Formula; Symmetry; System; Functional; low-frequency dielectric constant
Hf3Ge3N8; R-3m; (11-20) biaxial strain, ε∥ = +3%, ε⊥ = 0; r2SCAN; 42.0